Calculated properties

polar orthorhombic (Pca21) HfO2 with Mg on 3.12% of the cation sites and compensating vacancies on 1.56% of the O sites, clamped to the polar phase's (001) plane at -3% biaxial strain, in its own lowest orientation, one quasi-random Hf31MgO63 cell
functional: r2SCAN+rVV10
cell volume per cation: 32.54 Å³
half the trace of the in-plane stress tensor (tensile positive): -5.7 GPa

the reaction Ta(cyclo[CCHCHCHCH])(CO)4* → Ta(CO)4* + cyclo[CCHCHCHCH]* on Al-terminated Al3Ta(110)
functional: optB88-vdW//rev-vdW-DF2
remark: the same calculation in rev-vdW-DF2 missed its lab check
barrier height from the adsorbed reactant to the transition state: 0.31 eV

the first transition state in the aqueous cleavage of the Si-N bond of SiH(OH)2-NHSiH3 (a cluster model of silicon nitride) by HF with H3O⁺, 3 further explicit waters, etchant at 1 mol/L, its parts already together, associative path; at this point: Si-F forms and H transfer
functional: ωB97M-V/SMD//B3LYP-D4
Si–N(leaving group) Wiberg bond index: 0.49
IAO partial charge of the central Si: 1.63 e
q_IAO(leaving N): -0.95 e
WBI of the forming Si–F bond: 0.16

gaseous [IrCl(PF3)2]2
functional: PBE0-D3(BJ)
electric dipole moment: 0.02 D
HOMO eigenvalue: -7.31 eV
computed HOMO-LUMO separation: 5.01 eV
E_ZPVE: 128.0 kJ/mol
standard entropy S° at 298 K: 726 J/(mol K)
calculated harmonic wavenumber of the strongest IR absorption band: 943 cm^-1

amorphous Ga2O3, O atom (neighbours Ga at 1.82 Å (which has 4 O), Ga at 1.86 Å (5 O), Ga at 2.29 Å (5 O); 2.46 Å from the defect) at an O vacancy (charge +1; the missing O was bonded to 3 Ga; nearest metals Ga at 1.7 Å, Ga at 2.0 Å, Ga at 2.8 Å, Ga at 3.1 Å and Ga at 3.4 Å)
functional: r2SCAN
remark: a learned potential made the glass; it may ionize in a larger cell; this form is never the stable one in HSE06
l = 0 component of the spin population in the atom's PAW augmentation sphere: 0.008 electrons
p component of the local spin magnetization in the PAW sphere: 0.037 electrons

CH3C(CH)CHC(CH2)CH2(a) → CH3C(C)CHC(CH2)CH2(a) + H(a) on the Ru(10-15) facet
functional: optB88-vdW//rev-vdW-DF2
remark: not checked against measurements
reaction energy for separately adsorbed reactants and products: -0.51 eV

gas-phase reaction BH3 → BH + H2
functional: ωB97M(2)//ωB97M-V
remark: not checked against measurements
ΔH‡ (298 K), one step: 362.4 kJ/mol

the gas-phase dissociative ionization e⁻ + dmp → CH2NMe2⁺ + C2H4 + 2 e⁻, parent molecule: 3-dimethylaminopropyl radical
functional: CCSD(T)//ωB97X-D3(BJ)
remark: not checked against measurements
reaction threshold energy from thermochemistry at 0 K: 6.06 eV